First-principles data

Formula; Symmetry; System; Functional; Remark; Result
beta-Ga2O3; -; selenium on the oxygen site, on the O site with 3 Ga neighbours at a mean 1.91 Å, net spin 1 μB at charge +3 and 0 μB at charge +2; HSE06 + one-dimensional multiphonon theory; "one charge is never the lowest (negative U); other routes probably dominate; depends on where the coupling is taken; such values missed their lab check badly, and real capture can be far faster"; "σ_n(T = 300 K) for direct multiphonon capture of an electron at a defect of charge +3 1.6e-22 cm²; σ_n(T = 150 K) for direct multiphonon capture of an electron at a defect of charge +3 1.6e-24 cm²; σ_n(T = 450 K) for direct multiphonon capture of an electron at a defect of charge +3 6.9e-21 cm²; nonradiative electron capture coefficient at 300 K, direct multiphonon emission, for a center initially in charge state +3 3.5e-15 cm³/s; thermal activation energy of σ_n near 300 K, electron capture at q = +3 0.23 eV"
wurtzite GaN; -; complex formed by boron on the gallium site and arsenic on the nitrogen site, net spin 1 μB at charge +1 and 0 μB at charge 0; HISS + one-dimensional multiphonon theory with HSE06 coupling; "from an extrapolated curve; near or past the s-wave limit, so it only shows fast capture; such values missed their lab check badly, and real capture can be far faster"; direct MPE hole capture cross section at 300 K (initial charge 0) 6.7e-14 cm²
m-HfO2; -; complex formed by a vacant hafnium site and tungsten on the hafnium site, net spin 1 μB at charge -1 and 0 μB at charge -2; r2SCAN + one-dimensional multiphonon theory with HSE06 coupling; "one charge is never the lowest (negative U); the host also self-traps holes; from an extrapolated curve; near or past the s-wave limit, so it only shows fast capture; such values missed their lab check badly, and real capture can be far faster"; direct MPE hole capture cross section at 300 K (initial charge -2) 1.5e-13 cm²
alpha-Al2O3; R-3c; complex formed by hydrogen in an interstitial position and silicon on the aluminum site, net spin 1 μB at charge -1 and 0 μB at charge -2, in a metastable form at charge -2; r2SCAN + one-dimensional multiphonon theory with HSE06 coupling; such values missed their lab check badly, and real capture can be far faster; σ_n(T = 300 K) for direct multiphonon capture of an electron at a defect of charge -1 3.3e-18 cm²
bixbyite In2O3; -; complex formed by a vacant oxygen site and nitrogen on the oxygen site, net spin 1 μB at charge +2 and 0 μB at charge +1, in a metastable form at charge +2; DD-r2SCAN + one-dimensional multiphonon theory with HSE06 coupling; "one charge is never the lowest (negative U); the host also self-traps holes; the repulsion is overstated; such values missed their lab check badly, and real capture can be far faster"; direct MPE hole capture cross section at 300 K (initial charge +1) 1.4e-20 cm²
monoclinic ZrO2; P21/c; As on O's site, on the O site with 3 Zr neighbours at a mean 2.09 Å, net spin 1 μB at charge +2 and 0 μB at charge +1; HISS + one-dimensional multiphonon theory with HSE06 coupling; "it has rearranged away from the named sites; one charge is never the lowest (negative U); other routes probably dominate; depends on where the coupling is taken; such values missed their lab check badly, and real capture can be far faster"; σ_n(T = 300 K) for direct multiphonon capture of an electron at a defect of charge +2 1.3e-24 cm²